DFT results

Task: estimate the transition-state theory on rev-vdW-DF2//r2SCAN+rVV10 result for the reaction (O)2SiH(NMe2)* + H2O → (O)2SiH(OH)* + HNMe2 (co-reactant's ligand exchange; following O-H* + SiH(NMe2)3 → O-SiH(NMe2)2* + HNMe2 and then O-H* + O-SiH(NMe2)2* → (O)2SiH(NMe2)* + HNMe2; the grafted Si is bonded to two O of the surface) on a-SiO$_{2}$ at a surface coverage of 4.1 OH/nm² (periodic cell with a 1.45 nm² cross section) (remark: r2SCAN+rVV10 missed its lab check on barriers; one patch of a glass that a learned potential made).
Answer: log10 of the rate constant (s⁻¹) for reaction from the adsorbed state at 300 °C 7.0 and log10 of the rate constant (s⁻¹) for reaction from the adsorbed state at 400 °C 7.7

Task: estimate the transition-state theory on HSE06-D3(BJ)//r2SCAN+rVV10 with a ωB97M-V cluster correction result for the etch step (*N)ZrF3 + HF(g) → *NH + ZrF4(g) (HF breaking the last Zr-N back bond; once the site has reacted with 2 HF; Zr in place of the reacting Si atom; the site also has a dative bond to *NH2) on β-Si$_{3}$N$_{4}$(0001) surface with 6.0 NH$_{2}$ groups and 6.0 NH groups per nm² (periodic slab with a lateral area of 1.50 nm²) (remark: r2SCAN+rVV10 missed its lab check on barriers; the products lie above the transition state).
Answer: log10 of the rate constant in s⁻¹ for reaction from the adsorbed state at 25 °C -8.0, log10 of the rate constant in s⁻¹ for reaction from the adsorbed state at 250 °C 0.9 and log10 of the rate constant in s⁻¹ for reaction from the adsorbed state at 600 °C 5.6